DFT results

1. diamond cubic Si (Fd-3m, #227), platinum substitutional complexed with a tin substitutional (Pt_Si–Sn_Si), charge +1, spin 1/2, about Cs symmetry, nucleus: Si with 3 Si at 2.33 to 2.36 Å and 1 Sn at 2.55 Å, 6.22 Å from the atom with the most spin: HSE06 hybrid DFT (remark: the isotropic part lacks core polarization) isotropic hyperfine interaction with the ²⁹Si nucleus -10.5 MHz, A_dip(²⁹Si) (A∥ = A_iso + 2A_dip) -4.58 MHz